{"compound": "WMoSe3Te", "space_group": "Pmm2, #25", "method": "r2SCAN+rVV10", "lattice parameter along the a axis [angstrom]": 3.363, "lattice constant b [angstrom]": 13.47, "cell length c [angstrom]": 5.816}
{"compound": "Sn2Si5Ge7", "space_group": "P1, #1", "system": "arsenic on the germanium site (AsGe) (site 2 of 7), 1 in 14", "method": "r2SCAN meta-GGA", "lattice parameter along the a axis [angstrom]": 4.042, "lattice constant b [angstrom]": 9.038, "cell length c [angstrom]": 9.905, "mean distance between the dopant and its 4 nearest neighbours [angstrom]": 2.544, "ΔV_atom/V_atom [%]": 0.278}